Relaxed structures from a DFT study of O2 adsorbed on Ge(110), with one H on each top Ge atom

They can include metastable forms and reference structures, such as a clean host or a free molecule. Learned potentials proposed many of the starting structures, and made any amorphous part.

A slab (Ge60H24O2, net moment 2 μB), relaxed in r2SCAN+rVV10 with the first 24 atoms held:
86
Lattice="11.9997 0 0 0 11.3135 0 0 0 27" pbc="T T F"
H 2 0.518 5
H 6 0.518 5
H 10 0.518 5
H 0 3.724 5
H 4 3.724 5
H 8 3.724 5
H 2 6.175 5
H 6 6.175 5
H 10 6.175 5
H 0 9.381 5
H 4 9.381 5
H 8 9.381 5
Ge 2 1.414 6.253
Ge 6 1.414 6.253
Ge 10 1.414 6.253
Ge 0 2.828 6.253
Ge 4 2.828 6.253
Ge 8 2.828 6.253
Ge 2 7.071 6.253
Ge 6 7.071 6.253
Ge 10 7.071 6.253
Ge 0 8.485 6.253
Ge 4 8.485 6.253
Ge 8 8.485 6.253
Ge 2.006 0 8.232
Ge 6 0.001 8.245
Ge 4.004 4.237 8.24
Ge 7.998 4.25 8.223
Ge 11.998 4.241 8.228
Ge 2.002 5.649 8.223
Ge 5.996 5.662 8.24
Ge 10.002 5.658 8.228
Ge 0.006 9.906 8.229
Ge 4 9.898 8.245
Ge 7.994 9.899 8.232
Ge 9.994 11.306 8.229
Ge 2.002 1.404 10.231
Ge 9.987 1.398 10.224
Ge 4.012 2.806 10.227
Ge 8.001 2.837 10.208
Ge 11.992 2.8 10.197
Ge 2 7.062 10.208
Ge 5.988 7.093 10.227
Ge 10.008 7.098 10.197
Ge 0.013 8.501 10.224
Ge 7.999 8.495 10.231
Ge 6.015 1.403 10.254
Ge 3.986 8.495 10.254
Ge 7.997 4.321 12.143
Ge 2.003 5.577 12.143
Ge 4.026 4.207 12.223
Ge 11.97 4.211 12.177
Ge 5.974 5.692 12.223
Ge 10.03 5.688 12.177
Ge 0.009 9.911 12.225
Ge 9.992 11.302 12.225
Ge 1.996 0.027 12.25
Ge 3.978 9.912 12.256
Ge 8.004 9.872 12.25
Ge 6.022 11.3 12.256
Ge 8.048 2.921 14.096
Ge 1.952 6.977 14.095
Ge 9.968 1.448 14.172
Ge 1.97 1.463 14.226
Ge 11.968 2.836 14.175
Ge 10.032 7.063 14.175
Ge 8.03 8.436 14.226
Ge 0.033 8.451 14.172
Ge 3.98 2.857 14.256
Ge 6.02 7.042 14.256
Ge 5.695 1.13 14.4
Ge 4.306 8.77 14.4
O 5.441 10.013 15.18
O 4.559 11.2 15.179
H 7.987 3.751 15.398
H 11.93 3.762 15.405
H 2.014 6.147 15.398
H 10.07 6.137 15.405
H 1.904 0.583 15.48
H 9.925 0.594 15.45
H 6.783 1.073 15.493
H 3.969 3.796 15.473
H 6.031 6.103 15.473
H 3.217 8.827 15.492
H 0.076 9.305 15.451
H 8.097 9.316 15.48

A slab (Ge60H24O2, net moment 2 μB), relaxed in r2SCAN+rVV10 with the first 24 atoms held:
86
Lattice="11.9997 0 0 0 11.3135 0 0 0 27" pbc="T T F"
H 2 0.518 5
H 6 0.518 5
H 10 0.518 5
H 0 3.724 5
H 4 3.724 5
H 8 3.724 5
H 2 6.175 5
H 6 6.175 5
H 10 6.175 5
H 0 9.381 5
H 4 9.381 5
H 8 9.381 5
Ge 2 1.414 6.253
Ge 6 1.414 6.253
Ge 10 1.414 6.253
Ge 0 2.828 6.253
Ge 4 2.828 6.253
Ge 8 2.828 6.253
Ge 2 7.071 6.253
Ge 6 7.071 6.253
Ge 10 7.071 6.253
Ge 0 8.485 6.253
Ge 4 8.485 6.253
Ge 8 8.485 6.253
Ge 0 4.243 8.233
Ge 4 4.244 8.232
Ge 8 4.244 8.232
Ge 2 5.656 8.233
Ge 6 5.656 8.233
Ge 10 5.656 8.233
Ge 0 9.9 8.233
Ge 4 9.9 8.233
Ge 8 9.9 8.233
Ge 2 11.312 8.233
Ge 6 11.312 8.233
Ge 10 11.312 8.233
Ge 2 1.413 10.225
Ge 6 1.413 10.225
Ge 10 1.413 10.225
Ge 0 2.828 10.225
Ge 4 2.828 10.222
Ge 8 2.828 10.222
Ge 2.001 7.071 10.225
Ge 6 7.07 10.225
Ge 9.999 7.071 10.225
Ge 0 8.485 10.225
Ge 4.001 8.487 10.226
Ge 7.999 8.487 10.226
Ge 6 0.006 12.223
Ge 0 4.243 12.218
Ge 4 4.241 12.215
Ge 8 4.241 12.215
Ge 2.001 5.656 12.218
Ge 6 5.655 12.217
Ge 9.999 5.656 12.218
Ge 0 9.899 12.218
Ge 4.002 9.901 12.221
Ge 7.998 9.901 12.221
Ge 2 11.312 12.219
Ge 10 11.312 12.219
Ge 2 1.429 14.19
Ge 6 1.436 14.2
Ge 10.001 1.429 14.19
Ge 0 2.813 14.19
Ge 3.996 2.817 14.19
Ge 8.004 2.816 14.19
Ge 2.001 7.085 14.19
Ge 6 7.082 14.191
Ge 9.999 7.085 14.19
Ge 0 8.468 14.19
Ge 4.001 8.468 14.191
Ge 7.999 8.468 14.191
H 2.001 0.534 15.444
H 6 0.528 15.443
H 9.999 0.534 15.444
H 0 3.709 15.443
H 3.979 3.727 15.431
H 8.021 3.727 15.431
H 2.001 6.189 15.443
H 6 6.182 15.443
H 9.999 6.189 15.444
H 0 9.365 15.443
H 4.002 9.363 15.445
H 7.998 9.363 15.445
O 5.997 2.837 17.468
O 6.002 4.034 17.622

A slab (Ge60H24O2, net moment 2 μB), relaxed in r2SCAN+rVV10 with the first 24 atoms held:
86
Lattice="11.9997 0 0 0 11.3135 0 0 0 27" pbc="T T F"
H 2 0.518 5
H 6 0.518 5
H 10 0.518 5
H 0 3.724 5
H 4 3.724 5
H 8 3.724 5
H 2 6.175 5
H 6 6.175 5
H 10 6.175 5
H 0 9.381 5
H 4 9.381 5
H 8 9.381 5
Ge 2 1.414 6.253
Ge 6 1.414 6.253
Ge 10 1.414 6.253
Ge 0 2.828 6.253
Ge 4 2.828 6.253
Ge 8 2.828 6.253
Ge 2 7.071 6.253
Ge 6 7.071 6.253
Ge 10 7.071 6.253
Ge 0 8.485 6.253
Ge 4 8.485 6.253
Ge 8 8.485 6.253
Ge 2 -0.001 8.233
Ge 0 4.243 8.233
Ge 4 4.244 8.232
Ge 8 4.244 8.232
Ge 2 5.656 8.233
Ge 6 5.656 8.233
Ge 10 5.656 8.233
Ge 0 9.9 8.233
Ge 4 9.9 8.233
Ge 8 9.9 8.233
Ge 6 11.312 8.232
Ge 10 11.312 8.233
Ge 2 1.413 10.225
Ge 6 1.414 10.223
Ge 10 1.413 10.225
Ge 0 2.829 10.225
Ge 4 2.829 10.224
Ge 8 2.828 10.222
Ge 2 7.07 10.226
Ge 6 7.07 10.225
Ge 10 7.07 10.225
Ge 0 8.486 10.226
Ge 4 8.486 10.226
Ge 8 8.486 10.226
Ge 2 -0.001 12.219
Ge 6 0.003 12.217
Ge 9.999 0 12.22
Ge 0 4.242 12.219
Ge 4 4.241 12.218
Ge 8 4.241 12.215
Ge 2.001 5.655 12.219
Ge 6 5.655 12.218
Ge 9.999 5.656 12.218
Ge 0 9.899 12.219
Ge 4.001 9.9 12.219
Ge 7.999 9.9 12.219
Ge 2 1.429 14.191
Ge 6 1.431 14.191
Ge 10 1.43 14.192
Ge 0 2.813 14.191
Ge 3.999 2.814 14.193
Ge 8.001 2.815 14.189
Ge 2.001 7.086 14.191
Ge 6 7.084 14.191
Ge 9.999 7.086 14.19
Ge 0 8.469 14.19
Ge 4.001 8.469 14.191
Ge 7.999 8.47 14.191
H 2 0.532 15.445
H 6.001 0.521 15.434
H 9.997 0.534 15.446
H 0 3.71 15.444
H 3.993 3.717 15.441
H 8.008 3.725 15.432
H 2.001 6.19 15.444
H 6 6.186 15.444
H 9.999 6.19 15.444
H 0 9.365 15.444
H 4.001 9.365 15.444
H 7.999 9.365 15.445
O 6.017 2.772 17.544
O 6.994 2.125 17.831

A slab (Ge60H24O2, net moment 2 μB), relaxed in r2SCAN+rVV10 with the first 24 atoms held:
86
Lattice="11.9997 0 0 0 11.3135 0 0 0 27" pbc="T T F"
H 2 0.518 5
H 6 0.518 5
H 10 0.518 5
H 0 3.724 5
H 4 3.724 5
H 8 3.724 5
H 2 6.175 5
H 6 6.175 5
H 10 6.175 5
H 0 9.381 5
H 4 9.381 5
H 8 9.381 5
Ge 2 1.414 6.253
Ge 6 1.414 6.253
Ge 10 1.414 6.253
Ge 0 2.828 6.253
Ge 4 2.828 6.253
Ge 8 2.828 6.253
Ge 2 7.071 6.253
Ge 6 7.071 6.253
Ge 10 7.071 6.253
Ge 0 8.485 6.253
Ge 4 8.485 6.253
Ge 8 8.485 6.253
Ge 2 -0.001 8.233
Ge 6 -0.001 8.233
Ge 10 -0.001 8.233
Ge 0 4.243 8.233
Ge 4 4.243 8.233
Ge 8 4.243 8.233
Ge 2 5.655 8.232
Ge 6 5.655 8.232
Ge 10 5.656 8.233
Ge 0 9.9 8.233
Ge 4 9.9 8.233
Ge 8 9.9 8.233
Ge 2.001 1.412 10.226
Ge 5.999 1.412 10.226
Ge 10 1.414 10.225
Ge 0.001 2.828 10.226
Ge 4 2.829 10.225
Ge 7.999 2.828 10.226
Ge 2 7.071 10.223
Ge 6 7.071 10.223
Ge 10 7.07 10.225
Ge 0 8.486 10.225
Ge 4 8.486 10.224
Ge 8 8.486 10.225
Ge 10 0.001 12.218
Ge 0.001 4.244 12.218
Ge 4 4.244 12.217
Ge 7.999 4.244 12.218
Ge 2 5.658 12.215
Ge 6 5.658 12.215
Ge 10 5.657 12.218
Ge 0 9.9 12.219
Ge 4 9.893 12.222
Ge 8 9.901 12.219
Ge 2.002 11.312 12.221
Ge 5.998 11.312 12.221
Ge 2.001 1.431 14.191
Ge 5.999 1.431 14.191
Ge 10 1.431 14.19
Ge 0.001 2.814 14.19
Ge 4 2.817 14.191
Ge 7.999 2.814 14.19
Ge 1.996 7.083 14.19
Ge 6.004 7.083 14.19
Ge 10 7.086 14.19
Ge 0 8.47 14.19
Ge 4 8.464 14.199
Ge 8.001 8.47 14.19
H 2.002 0.536 15.446
H 5.998 0.536 15.446
H 10 0.534 15.443
H 0.001 3.71 15.444
H 4 3.716 15.443
H 7.999 3.71 15.444
H 1.98 6.173 15.432
H 6.019 6.173 15.433
H 10 6.19 15.444
H 0.001 9.366 15.444
H 4 9.372 15.443
H 7.999 9.366 15.444
O 3.99 7.086 17.467
O 4.019 5.893 17.635

A slab (Ge60H24O2), relaxed in r2SCAN+rVV10 with the first 24 atoms held:
86
Lattice="11.9997 0 0 0 11.3135 0 0 0 27" pbc="T T F"
H 2 0.518 5
H 6 0.518 5
H 10 0.518 5
H 0 3.724 5
H 4 3.724 5
H 8 3.724 5
H 2 6.175 5
H 6 6.175 5
H 10 6.175 5
H 0 9.381 5
H 4 9.381 5
H 8 9.381 5
Ge 2 1.414 6.253
Ge 6 1.414 6.253
Ge 10 1.414 6.253
Ge 0 2.828 6.253
Ge 4 2.828 6.253
Ge 8 2.828 6.253
Ge 2 7.071 6.253
Ge 6 7.071 6.253
Ge 10 7.071 6.253
Ge 0 8.485 6.253
Ge 4 8.485 6.253
Ge 8 8.485 6.253
Ge 2.002 0.002 8.234
Ge 6.001 0.001 8.239
Ge 0 4.243 8.232
Ge 4.001 4.239 8.237
Ge 7.999 4.243 8.23
Ge 2.002 5.655 8.231
Ge 5.999 5.656 8.234
Ge 10 5.656 8.232
Ge 0.004 9.904 8.23
Ge 4.001 9.903 8.23
Ge 7.997 9.899 8.232
Ge 9.998 11.307 8.229
Ge 2 1.409 10.232
Ge 6 1.403 10.245
Ge 9.994 1.401 10.22
Ge 4.003 2.821 10.229
Ge 7.999 2.824 10.216
Ge 11.991 2.814 10.213
Ge 2.005 7.072 10.22
Ge 5.997 7.075 10.225
Ge 10.008 7.086 10.214
Ge 0.008 8.494 10.222
Ge 4.003 8.496 10.227
Ge 7.999 8.489 10.227
Ge 1.997 0.005 12.237
Ge 10.002 0 12.225
Ge 4.004 4.225 12.227
Ge 11.984 4.225 12.198
Ge 8.017 4.273 12.179
Ge 1.988 5.615 12.18
Ge 5.997 5.655 12.212
Ge 10.011 5.676 12.199
Ge 0.003 9.897 12.225
Ge 3.996 9.909 12.23
Ge 8 9.9 12.226
Ge 6.008 0.004 12.262
Ge 8.037 2.876 14.149
Ge 3.927 8.356 14.117
Ge 2.01 1.424 14.217
Ge 6.055 1.487 14.203
Ge 10.008 1.452 14.181
Ge 0.018 2.818 14.183
Ge 4.012 2.808 14.215
Ge 1.924 6.999 14.167
Ge 6.002 7.07 14.203
Ge 9.988 7.082 14.189
Ge 7.99 8.466 14.195
Ge 11.987 8.46 14.192
H 9.976 0.568 15.443
H 11.997 3.732 15.423
H 8.051 3.774 15.401
H 1.942 6.106 15.419
H 9.993 6.173 15.432
H 1.972 0.53 15.464
H 6.22 0.701 15.512
H 3.999 3.727 15.452
H 6.004 6.166 15.45
H 0.021 9.338 15.455
H 7.99 9.358 15.453
O 4.537 10.458 15.589
O 3.625 9.309 15.652
H 5.107 10.28 16.352

A slab (Ge60H24O2, net moment 2 μB), relaxed in r2SCAN+rVV10 with the first 24 atoms held:
86
Lattice="11.9997 0 0 0 11.3135 0 0 0 27" pbc="T T F"
H 2 0.518 5
H 6 0.518 5
H 10 0.518 5
H 0 3.724 5
H 4 3.724 5
H 8 3.724 5
H 2 6.175 5
H 6 6.175 5
H 10 6.175 5
H 0 9.381 5
H 4 9.381 5
H 8 9.381 5
Ge 2 1.414 6.253
Ge 6 1.414 6.253
Ge 10 1.414 6.253
Ge 0 2.828 6.253
Ge 4 2.828 6.253
Ge 8 2.828 6.253
Ge 2 7.071 6.253
Ge 6 7.071 6.253
Ge 10 7.071 6.253
Ge 0 8.485 6.253
Ge 4 8.485 6.253
Ge 8 8.485 6.253
Ge 2 -0.001 8.233
Ge 6 -0.001 8.233
Ge 10 -0.001 8.233
Ge 0 4.243 8.233
Ge 4 4.243 8.233
Ge 8 4.243 8.233
Ge 2 5.655 8.232
Ge 6 5.655 8.232
Ge 10 5.656 8.233
Ge 0 9.9 8.233
Ge 4 9.901 8.232
Ge 8 9.9 8.233
Ge 2.001 1.413 10.226
Ge 6 1.413 10.226
Ge 10 1.413 10.225
Ge 0 2.829 10.225
Ge 4 2.829 10.225
Ge 8 2.829 10.226
Ge 2 7.071 10.222
Ge 6 7.07 10.224
Ge 10 7.07 10.225
Ge 0 8.486 10.225
Ge 4 8.485 10.223
Ge 8 8.486 10.225
Ge 10 -0.001 12.219
Ge 0.001 4.243 12.218
Ge 4 4.244 12.218
Ge 8 4.243 12.219
Ge 2 5.658 12.214
Ge 6 5.658 12.218
Ge 10 5.657 12.219
Ge 0.001 9.899 12.22
Ge 4 9.896 12.217
Ge 8 9.9 12.219
Ge 2.002 11.312 12.219
Ge 5.999 11.312 12.219
Ge 2.001 1.43 14.191
Ge 5.999 1.43 14.191
Ge 10 1.43 14.19
Ge 0.001 2.813 14.19
Ge 4 2.815 14.191
Ge 8 2.813 14.19
Ge 1.999 7.083 14.188
Ge 6.002 7.084 14.193
Ge 10 7.086 14.191
Ge 0.001 8.469 14.192
Ge 4 8.467 14.191
Ge 8 8.47 14.191
H 2.001 0.534 15.445
H 5.999 0.534 15.444
H 10.001 0.534 15.444
H 0.001 3.709 15.443
H 4 3.713 15.444
H 8 3.709 15.444
H 1.992 6.173 15.431
H 6.009 6.18 15.44
H 9.999 6.189 15.444
H 0.003 9.364 15.446
H 3.999 9.376 15.435
H 8 9.367 15.444
O 3.996 7.09 17.538
O 3.03 7.751 17.83

A slab (Ge60H24O2), relaxed in r2SCAN+rVV10 with the first 24 atoms held:
86
Lattice="11.9997 0 0 0 11.3135 0 0 0 27" pbc="T T F"
H 2 0.518 5
H 6 0.518 5
H 10 0.518 5
H 0 3.724 5
H 4 3.724 5
H 8 3.724 5
H 2 6.175 5
H 6 6.175 5
H 10 6.175 5
H 0 9.381 5
H 4 9.381 5
H 8 9.381 5
Ge 2 1.414 6.253
Ge 6 1.414 6.253
Ge 10 1.414 6.253
Ge 0 2.828 6.253
Ge 4 2.828 6.253
Ge 8 2.828 6.253
Ge 2 7.071 6.253
Ge 6 7.071 6.253
Ge 10 7.071 6.253
Ge 0 8.485 6.253
Ge 4 8.485 6.253
Ge 8 8.485 6.253
Ge 4 4.249 8.226
Ge 8.01 4.253 8.226
Ge 11.99 4.252 8.226
Ge 2 5.658 8.239
Ge 6 5.658 8.24
Ge 10 5.668 8.23
Ge -0.001 9.892 8.234
Ge 8 9.892 8.234
Ge 1.995 11.308 8.227
Ge 6.004 11.308 8.228
Ge 10 11.303 8.228
Ge 4 9.895 8.251
Ge 9.999 1.38 10.229
Ge 1.975 1.454 10.18
Ge 6.025 1.455 10.179
Ge 3.999 2.832 10.208
Ge 8.032 2.839 10.21
Ge 11.967 2.838 10.211
Ge 9.999 7.062 10.236
Ge 3.999 8.448 10.248
Ge 8.001 8.48 10.229
Ge 11.997 8.481 10.229
Ge 1.984 7.053 10.251
Ge 6.014 7.053 10.252
Ge 4 10.108 12.053
Ge 1.938 0.074 12.174
Ge 6.061 0.076 12.173
Ge 3.997 4.225 12.207
Ge 8.012 4.225 12.218
Ge 11.985 4.225 12.218
Ge 1.992 5.624 12.234
Ge 6.004 5.622 12.233
Ge 9.998 5.661 12.239
Ge 0.017 9.871 12.234
Ge 7.981 9.871 12.233
Ge 9.999 11.27 12.231
O 4.006 9.348 13.778
Ge 1.994 1.437 14.192
Ge 6.004 1.437 14.191
Ge 9.998 1.391 14.194
Ge 3.999 2.81 14.185
Ge 8.018 2.796 14.195
Ge 11.979 2.796 14.195
Ge 9.999 7.116 14.199
Ge 0.041 8.449 14.22
Ge 7.957 8.45 14.219
Ge 1.884 6.852 14.337
Ge 6.117 6.85 14.336
H 4.003 10.016 14.492
Ge 4.001 7.825 15.108
H 2.013 0.482 15.4
H 5.983 0.482 15.399
H 9.998 0.502 15.45
H 3.999 3.72 15.428
H 8.042 3.686 15.449
H 11.956 3.685 15.449
H 1.442 5.793 15.364
H 6.56 5.792 15.364
H 9.997 6.207 15.442
H 0.036 9.361 15.457
H 7.959 9.36 15.458
O 3.995 8.875 16.398
